crystal & system & functional & remark & result \\
\hline
adsorbate-free Ir(111) surface & ordered monolayer of the thiol C8H18S (R-SH → RS* + ½ H2, R = octyl), 4.49 molecules per nm², 2 per cell & r2SCAN+rVV10 on rev-vdW-DF2 geometries & not checked against measurements; a thicker slab probably binds a little more strongly & reaction energy per molecule (from the uncoated surface and the gas, negative if favourable) -2.50 eV \\
adsorbate-free W(110) surface & ordered monolayer of the thiol C11H22S (R-SH → RS* + ½ H2, R = undec-10-enyl), 4.72 molecules per nm², 1 per cell & r2SCAN+rVV10 on rev-vdW-DF2 geometries & not checked against measurements & reaction energy per molecule (from the uncoated surface and the gas, negative if favourable) -3.44 eV; work function of the uncoated surface 5.02 eV \\
adsorbate-free Rh(111) surface & ordered monolayer of the thiol C18H38S (R-SH → RS* + ½ H2, R = octadecyl), 4.02 molecules per nm², 1 per cell & BEEF-vdW on rev-vdW-DF2 geometries & not checked against measurements & reaction energy per molecule (from the uncoated surface and the gas, negative if favourable) -2.67 eV; work function of the uncoated surface 5.35 eV \\
β-Si3N4(0001) with 6.0 OH and 6.0 NH per nm² & ordered monolayer of the silanetriol C12H28O3Si (O-H* + R-Si(OH)3 → O-Si(OH)2R* + H2O, R = dodecyl), 2 molecules per nm², 1 per cell & optB88-vdW on rev-vdW-DF2 geometries & not checked against measurements; the silanes aren't cross-linked & reaction energy per molecule (from the uncoated surface and the gas, negative if favourable) -2.02 eV \\
bare TiN(100) & ordered monolayer of the carboxylic acid C11H5F17O2 (R-COOH → RCOO* + ½ H2, R = 1H,1H,2H,2H-perfluorodecyl), 3.2 molecules per nm², 2 per cell & optB88-vdW on rev-vdW-DF2 geometries & not checked against measurements & reaction energy per molecule (from the uncoated surface and the gas, negative if favourable) -3.47 eV \\
hydroxyl-terminated α-Al$_{2}$O$_{3}$(0001) (bridging OH, 15.3 nm⁻²) & ordered monolayer of the silanetriol C18H40O3Si (O-H* + R-Si(OH)3 → O-Si(OH)2R* + H2O, R = octadecyl), 3.41 molecules per nm², 2 per cell & rev-vdW-DF2 & not checked against measurements; the silanes aren't cross-linked & reaction energy per molecule (from the uncoated surface and the gas, negative if favourable) -1.81 eV; reaction energy per area (from the uncoated surface and the gas, negative if favourable) -6.2 eV/nm² \\
bare Mo(110) & ordered monolayer of the sulfonic acid C12H26O3S (R-SO3H → RSO3* + ½ H2, R = dodecyl), 4.77 molecules per nm², 1 per cell & r2SCAN+rVV10 on rev-vdW-DF2 geometries & not checked against measurements & reaction energy per molecule (from the uncoated surface and the gas, negative if favourable) -3.74 eV; work function of the uncoated surface 4.76 eV \\
clean Cu$_{2}$O(111) surface & ordered monolayer of the carboxylic acid C13H23F3O2 (R-COOH → RCOO* + H*, R = 12,12,12-trifluorododecyl, H* on a surface anion), 2.15 molecules per nm², 2 per cell & optB88-vdW on rev-vdW-DF2 geometries & not checked against measurements; a non-stoichiometric surface may be more stable; protons moved, so the layer isn't quite the equation's product; includes a rearrangement of the surface & reaction energy per molecule (from the uncoated surface and the gas, negative if favourable) -2.70 eV \\
bare wurtzite ZnO(10-10) & ordered monolayer of the phosphonic acid C7H9O3P (R-PO(OH)2 → RPO3H* + H*, R = benzyl, H* on a surface anion), 2.98 molecules per nm², 1 per cell & r2SCAN+rVV10 on rev-vdW-DF2 geometries & not checked against measurements & reaction energy per molecule (from the uncoated surface and the gas, negative if favourable) -3.98 eV \\
adsorbate-free Cu(100) surface & ordered monolayer of the phosphonic acid C18H39O3P (R-PO(OH)2 → RPO3H* + ½ H2, R = octadecyl), 4.51 molecules per nm², 2 per cell & r2SCAN+rVV10 on rev-vdW-DF2 geometries & not checked against measurements & reaction energy per molecule (from the uncoated surface and the gas, negative if favourable) -3.55 eV; work function of the uncoated surface 4.65 eV \\
bare Ag(111) & ordered monolayer of the thiol C12H26S (R-SH → RS* + ½ H2, R = dodecyl), 3.97 molecules per nm², 2 per cell & BEEF-vdW on rev-vdW-DF2 geometries & not checked against measurements; without the metal adatoms that real thiolates bind & reaction energy per molecule (from the uncoated surface and the gas, negative if favourable) -0.98 eV \\
Si(111), with one H on each top Si atom & ordered monolayer of the alkene C14H12 (Si-H* + R-CH=CH2 → Si-CH2CH2R*, R = biphenyl-4-yl), 5.21 molecules per nm², 2 per cell & rev-vdW-DF2 & not checked against measurements & reaction energy per molecule (from the uncoated surface and the gas, negative if favourable) -1.66 eV; reaction energy per area (from the uncoated surface and the gas, negative if favourable) -8.7 eV/nm² \\